RPBE//rev-vdW-DF2 predicts that COOH adsorbed on Mo(110) with an Cl precoverage of 5.3 nm⁻² (simulation cell of 1.12 nm² in the surface plane) (remark: the same calculation in rev-vdW-DF2 missed its lab check on clean surfaces) has a formation energy w.r.t. H2O(g) + CH4(g) + H2(g) of 2.15 eV and a change in adsorption energy relative to the clean surface (positive = weaker binding) of 0.61 eV.
HSE06 hybrid DFT predicts that fluorine interstitial defect in a-In-Ga-O, In/Ga = 3/1 (fluoride site at q = -1, F–In bond lengths 2.20 and 2.24 Å, Fermi level at the CBM, referenced to ½F2) (remark: a learned potential made the glass; not checked against measurements; one site in one model) has a defect formation energy, q = -1 of -2.94 eV.
HISS predicts that interstitial H near the interface of Si3N4 on the polar faces of GaN (0.2 Å into the amorphous Si3N4 from interface 2, the N face, (000-1), of GaN against Si3N4, bonded to 1 N at charge +1, bonded to 1 N at charge -1, Fermi level at the VBM of GaN, against H2 molecules) (remark: one site in one model; the H stays a proton, with its electrons on the stack's own atoms; its depth differs with its charge; not checked against measurements) has a formation energy (q = -1) of 2.57 eV.
r2SCAN+rVV10 gives an O vacancy near the interface of amorphous HfO2 on monolayer WSe2 (3.5 Å into the amorphous HfO2 from interface 2, at a site bonded to 4 Hf, Fermi level at the VBM of monolayer WSe2, against O2 molecules) (remark: one site in one model; not checked against measurements) a formation energy (q = 0) of 6.34 eV.